Computed values

With harmonic transition-state theory on RPBE//rev-vdW-DF2, we obtain for MoF5* + AlH3* → AlH3F* + MoF4* on Mo(110) (remark: a reactant or product has no intact minimum; further bonds break past the saddle) a common logarithm of the rate constant of the forward reaction in s⁻¹ per site, at 200 °C and unit coverages of 1.7, a common logarithm of the rate constant of the forward reaction in s⁻¹ per site, at 300 °C and unit coverages of 3.7 and a common logarithm of the rate constant of the forward reaction in s⁻¹ per site, at 400 °C and unit coverages of 5.0.

With harmonic transition-state theory on optB88-vdW//rev-vdW-DF2, we obtain for the reaction Ru(C2H5)Cp(CO)2* + H* → Ru(C2H5)(CO)2* + CpH* on Ru(0001) (remark: the same calculation in rev-vdW-DF2 missed its lab check on barriers; only an estimate, as no saddle converged) a common logarithm of the rate constant of the forward reaction in s⁻¹ per site, at 200 °C and unit coverages of 4.1, a common logarithm of the rate constant of the forward reaction in s⁻¹ per site, at 300 °C and unit coverages of 5.9, a common logarithm of the rate constant of the forward reaction in s⁻¹ per site, at 400 °C and unit coverages of 7.2 and a log10 of the backward rate constant in site⁻¹ s⁻¹ at 300 °C and unit coverages of -0.4.

With harmonic transition-state theory on r2SCAN+rVV10//rev-vdW-DF2, we obtain for Ta(NH)Br4* + H* → Ta(NH)Br3* + HBr* on the N-terminated ε-TaN(10-11) surface (remark: the same calculation in rev-vdW-DF2 missed its lab check on barriers; only an estimate, as no saddle converged) a common logarithm of the rate constant of the forward reaction in s⁻¹ per site, at 200 °C and unit coverages of -5.2, a common logarithm of the rate constant of the forward reaction in s⁻¹ per site, at 300 °C and unit coverages of -2.1, a common logarithm of the rate constant of the forward reaction in s⁻¹ per site, at 400 °C and unit coverages of 0.1 and a log10 of the backward rate constant in site⁻¹ s⁻¹ at 300 °C and unit coverages of 12.7.

With harmonic transition-state theory on r2SCAN+rVV10//rev-vdW-DF2, we obtain for the reaction cyclo[C(CH3)CH2CH2CHCH]* → MeCpH* + H* on Rh(211) (MeCpH: 1-methylcyclopentadiene) (remark: the same calculation in rev-vdW-DF2 missed its lab check on barriers; the slab's lower magnetic state isn't used) a log10 kf(200 °C) in s⁻¹ of 11.8, a log10 kf(300 °C) in s⁻¹ of 11.9, a log10 kf(400 °C) in s⁻¹ of 12.0 and a log10 of the backward rate constant in site⁻¹ s⁻¹ at 300 °C and unit coverages of 6.6.

With harmonic transition-state theory on optB88-vdW//rev-vdW-DF2, we obtain for CH2C(ads) → CH2(ads) + C(ads) on Si-terminated TaSi2(10-12) (remark: the same calculation in rev-vdW-DF2 missed its lab check on barriers) a log10 kf(200 °C) in s⁻¹ of 2.0, a log10 kf(300 °C) in s⁻¹ of 3.9 and a log10 kf(400 °C) in s⁻¹ of 5.2.

With harmonic transition-state theory on RPBE//rev-vdW-DF2, we obtain for the decomposition of surface-bound NH2NH to surface-bound NH2N and hydrogen adatom on Ir(211) a log10 kf(200 °C) in s⁻¹ of 3.9, a log10 kf(300 °C) in s⁻¹ of 5.7, a log10 kf(400 °C) in s⁻¹ of 6.9 and a log10 of the backward rate constant in site⁻¹ s⁻¹ at 300 °C and unit coverages of -1.7.

Calculations on dissociation of adsorbed CH3NH into adsorbed CH2NH and an adsorbed H atom on Al-terminated γ-TiAl(110) with harmonic transition-state theory on optB88-vdW//rev-vdW-DF2 (remark: the same calculation in rev-vdW-DF2 missed its lab check on barriers) yield a log10 kf(200 °C) in s⁻¹ of -1.3, a log10 kf(300 °C) in s⁻¹ of 1.1, a log10 kf(400 °C) in s⁻¹ of 2.9 and a log10 of the backward rate constant in site⁻¹ s⁻¹ at 300 °C and unit coverages of 3.6.

With harmonic transition-state theory on rev-vdW-DF2, we obtain for H loss from CH2OH* to give HCHO* and H* on Si-terminated C49-TiSi2(021) (a axis shortest, b axis longest) (remark: this method missed its lab check on barriers) a log10 kf(200 °C) in s⁻¹ of 7.6, a log10 kf(300 °C) in s⁻¹ of 8.5 and a log10 kf(400 °C) in s⁻¹ of 9.2.

With harmonic transition-state theory on r2SCAN+rVV10//rev-vdW-DF2, we obtain for the reaction Al(CH3)Cl* → AlCl* + CH3* on Al-terminated Al3Ti(110) (remark: the same calculation in rev-vdW-DF2 missed its lab check on barriers) a log10 kf(200 °C) in s⁻¹ of 7.6, a log10 kf(300 °C) in s⁻¹ of 8.4, a log10 kf(400 °C) in s⁻¹ of 9.0 and a log10 of the backward rate constant in site⁻¹ s⁻¹ at 300 °C and unit coverages of 12.6.

Calculations on dissociation of adsorbed HCO into CO* and H* on Si-terminated CoSi2(111) with harmonic transition-state theory on optB88-vdW//rev-vdW-DF2 (remark: the same calculation in rev-vdW-DF2 missed its lab check on barriers) yield a log10 kf(200 °C) in s⁻¹ of 4.1, a log10 kf(300 °C) in s⁻¹ of 5.8, a log10 kf(400 °C) in s⁻¹ of 7.1 and a log10 of the backward rate constant in site⁻¹ s⁻¹ at 300 °C and unit coverages of -0.5.

Calculations on the reaction cyclo[CH(SiI)CHCHCHCH]* → (Cp)* + SiI* on Si-terminated Mo3Si(110) with harmonic transition-state theory on rev-vdW-DF2 (remark: this method missed its lab check on barriers; the barrier may be far too high, as the path may not begin at the reactant's lowest pose; no saddle was found on the path) yield a log10 kf(200 °C) in s⁻¹ of 7.1, a log10 kf(300 °C) in s⁻¹ of 8.3, a log10 kf(400 °C) in s⁻¹ of 9.1 and a log10 of the backward rate constant in site⁻¹ s⁻¹ at 300 °C and unit coverages of 7.9.

Calculations on the reaction Cu(acac)2* → Cu(CH3C(O)CHC(CH2)O)(acac)* + H* on Al-terminated θ-CuAl2(001) (acac: acetylacetonate) with harmonic transition-state theory on rev-vdW-DF2 (remark: this method missed its lab check on barriers; a bond is so stretched that an adsorbate may be little more than its pieces; it probably has a faster way to split) yield a log10 kf(200 °C) in s⁻¹ of 4.6, a log10 kf(300 °C) in s⁻¹ of 6.1 and a log10 kf(400 °C) in s⁻¹ of 7.2.

With harmonic transition-state theory on RPBE//rev-vdW-DF2, we obtain for the reaction MoCp2* → Mo(Cp)* + (Cp)* on Mo/N-terminated β-Mo2N(001) a log10 kf(200 °C) in s⁻¹ of 8.2, a log10 kf(300 °C) in s⁻¹ of 9.3, a log10 kf(400 °C) in s⁻¹ of 10.1 and a log10 of the backward rate constant in site⁻¹ s⁻¹ at 300 °C and unit coverages of 6.2.

With harmonic transition-state theory on optB88-vdW//rev-vdW-DF2, we obtain for the CH3N(C)CH2CH2N(C)CH2* fragmentation step giving CH3N(C)CH2CH2NC* + CH2* on a CoAl(110) slab with an Al/Co mixed termination (remark: the same calculation in rev-vdW-DF2 missed its lab check on barriers) a log10 kf(200 °C) in s⁻¹ of 5.0, a log10 kf(300 °C) in s⁻¹ of 6.4, a log10 kf(400 °C) in s⁻¹ of 7.4 and a log10 of the backward rate constant in site⁻¹ s⁻¹ at 300 °C and unit coverages of 0.0.

With harmonic transition-state theory on r2SCAN+rVV10//rev-vdW-DF2, we obtain for the elementary step MoO2Cl2* → MoO2Cl* + Cl* on the Si termination of tetragonal MoSi2(112) at 12.1 nm⁻² O precoverage (1.24 nm² cell) (remark: the same calculation in rev-vdW-DF2 missed its lab check on clean surfaces' barriers; the surface itself rearranges; an adsorbed state may be short-lived; it may split as it lands; the layer has a lower arrangement that the search missed; the saddle has no imaginary mode on a rigid slab; the layer rearranges into a higher form than its reference, and a lower one may exist; may include a further rebuilding of the surface; DFT didn't follow the whole path) a log10 kf(200 °C) in s⁻¹ of -9.5, a log10 kf(300 °C) in s⁻¹ of -5.9 and a log10 kf(400 °C) in s⁻¹ of -3.4.